| Compound | Symmetry | Method | Electronic heat capacity coefficient γ_el [mJ/(mol K²)] |
|---|---|---|---|
| SrMo2N2 | P-3m1 | PBEsol with the coupling to phonons | 4.28 |
| hexagonal ThAgTl | P6_3mc | PBEsol with the coupling to phonons | 4.75 |
| orthorhombic Y4Sn3Si | Amm2 | PBEsol with the coupling to phonons | 13.65 |
| orthorhombic ZrSn2 | Fddd | PBEsol with the coupling to phonons | 3.09 |
| tetragonal Ti4Mo2ZnGe | P4/mmm | PBEsol with the coupling to phonons | 12.81 |
| orthorhombic ScZnAl | Imma | PBEsol with the coupling to phonons | 8.35 |
| cubic NbCd3 | Pm-3m | PBEsol with the coupling to phonons | 4.35 |
| tetragonal Sr2Hg | P4/mmm | PBEsol with the coupling to phonons | 5.42 |
| cubic Zr6BiSb | Pm-3 | PBEsol with the coupling to phonons | 59.42 |
| LiOsAl2 | Fm-3m | PBEsol with the coupling to phonons | 4.77 |
| YIrC2 | Amm2 | PBEsol with the coupling to phonons | 3.52 |
| tetragonal LiTi2TcIn2 | P4/mmm | PBEsol with the coupling to phonons | 12.89 |
| cubic zirconium monoarsenide | Fm-3m | PBEsol with the coupling to phonons | 4.23 |
| tetragonal Th2Ge | I4/mcm | PBEsol with the coupling to phonons | 5.99 |
| trigonal Sn2AsI2 | P-3m1 | PBEsol with the coupling to phonons | 10.99 |
| ScPd2Be2Al | Cmmm | PBEsol with the coupling to phonons | 14.41 |
| ZrBeB | I41md | PBEsol with the coupling to phonons | 4.51 |
| MgHfSb | I4/mmm | PBEsol with the coupling to phonons | 3.28 |
| rock-salt tin antimonide | Fm-3m | PBEsol with the coupling to phonons | 3.40 |
| tetragonal TiIn3 | I4/mmm | PBEsol with the coupling to phonons | 5.31 |
| PdH | F-43m | PBEsol with the coupling to phonons | 1.42 |
| hexagonal TlPbBi | P-6m2 | PBEsol with the coupling to phonons | 7.14 |
| Ca2GaAlSi2 | P-6m2 | PBEsol with the coupling to phonons | 7.83 |
| tetragonal La4Th | I4/m | PBEsol with the coupling to phonons | 54.80 |